{"formula": "S5 Se3 Ti2 V2", "sg": "Pm", "xc": "rev-vdW-DF2", "mean bond length between the Ti site and its 6 nearest neighbours [Å]": 2.460}
{"formula": "S3 Se1 Te2 Ti3", "sg": "Cm", "xc": "r²SCAN+D3(BJ)", "mean bond length between the Ti site and its 6 nearest neighbours [Å]": 2.574}
{"formula": "In2TiSe3", "sg": "P21/m", "xc": "rev-vdW-DF2", "mean bond length between the Ti site and its 6 nearest neighbours [Å]": 2.604}
{"formula": "S1 Se3 Sn1 Ti1", "sg": "Cm", "xc": "r²SCAN+rVV10", "mean bond length between the Ti site and its 6 nearest neighbours [Å]": 2.565}
{"formula": "S1 Se7 Sn3 Ti1", "sg": "Cm", "xc": "r²SCAN+rVV10", "mean bond length between the Ti site and its 6 nearest neighbours [Å]": 2.568}
{"formula": "Ti4GeSSe9", "sg": "Cm", "xc": "r²SCAN+D3(BJ)", "mean bond length between the Ti site and its 6 nearest neighbours [Å]": 2.535}
{"formula": "TiPt2Se6", "sg": "C2/m", "xc": "r²SCAN+D3(BJ)", "mean bond length between the Ti site and its 6 nearest neighbours [Å]": 2.565}
{"formula": "MgZnTiO4", "sg": "Cm", "xc": "r2SCAN", "mean bond length between the Ti site and its 6 nearest neighbours [Å]": 1.989}
{"formula": "S6 Ta1 Ti1 W1", "sg": "Cm", "xc": "r²SCAN+D3(BJ)", "mean bond length between the Ti site and its 6 nearest neighbours [Å]": 2.435}
{"formula": "S2 Se2 Ti1 Zr1", "sg": "C2/m", "xc": "r²SCAN+D3(BJ)", "mean bond length between the Ti site and its 6 nearest neighbours [Å]": 2.495}
{"formula": "Mo2 Te6 Ti1", "sg": "C2/m", "xc": "rev-vdW-DF2", "mean bond length between the Ti site and its 6 nearest neighbours [Å]": 2.741}
{"formula": "Ge1 O8 Ti3", "sg": "P2/m", "xc": "PBEsol", "mean bond length between the Ti site and its 6 nearest neighbours [Å]": 1.953}
{"formula": "Zr3Ti2Se10", "sg": "C2/m", "xc": "r²SCAN+D3(BJ)", "mean bond length between the Ti site and its 6 nearest neighbours [Å]": 2.572}
{"formula": "La4 P1 S2 Ti1", "sg": "P2/m", "xc": "r2SCAN", "mean bond length between the Ti site and its 6 nearest neighbours [Å]": 3.128}
{"formula": "Ge2 Hf1 O8 Ti1", "sg": "C2/m", "xc": "r2SCAN", "mean bond length between the Ti site and its 6 nearest neighbours [Å]": 1.961}
{"formula": "TiPt2S2Se4", "sg": "Cm", "xc": "HSE06+D3", "mean bond length between the Ti site and its 6 nearest neighbours [Å]": 2.491}
{"formula": "CdTiSi2O7", "sg": "C2", "xc": "r2SCAN", "mean bond length between the Ti site and its 6 nearest neighbours [Å]": 1.971}
{"formula": "Pt2 Se8 Ti1 V1", "sg": "P2/m", "xc": "r²SCAN+rVV10", "mean bond length between the Ti site and its 6 nearest neighbours [Å]": 2.561}
{"formula": "Se4 Ta1 Ti1", "sg": "C2/m", "xc": "r²SCAN+rVV10", "mean bond length between the Ti site and its 6 nearest neighbours [Å]": 2.564}
{"formula": "S2 Se3 Te3 Ti4", "sg": "Pm", "xc": "r²SCAN+rVV10", "mean bond length between the Ti site and its 6 nearest neighbours [Å]": 2.620}
{"formula": "Ti2I5Br", "sg": "Cm", "xc": "r²SCAN+rVV10", "mean bond length between the Ti site and its 6 nearest neighbours [Å]": 2.771}
{"formula": "S2 Se1 Te1 Ti2", "sg": "Cm", "xc": "r²SCAN+rVV10", "mean bond length between the Ti site and its 6 nearest neighbours [Å]": 2.543}
{"formula": "S6 Sn1 Ti1 V1", "sg": "Cm", "xc": "r²SCAN+D3(BJ)", "mean bond length between the Ti site and its 6 nearest neighbours [Å]": 2.432}